DFT results

At the r²SCAN level, BaYB12 [Fm-3m] shows an interband ε2 (0.5 eV) of 25, an interband ε2 (0.75 eV) of 11, an interband ε2 (1 eV) of 3.5, an interband ε2 (1.25 eV) of 1.5, an interband ε2 (1.5 eV) of 0.89 and an interband ε2 (2 eV) of 0.91.
According to r²SCAN, NaPdAlF6 [P-31c] has an electrons per atom (filled shells, Pd 4d) of 8.3, a band centre from the valence band top (filled shells, Pd 4d) of -1.42 eV, an electrons per atom (filled shells, Al 3p) of 0.5, a band centre from the valence band top (filled shells, Al 3p) of -4.89 eV, an electrons per atom (filled shells, F 2p) of 5.7 and a band centre from the valence band top (filled shells, F 2p) of -3.62 eV.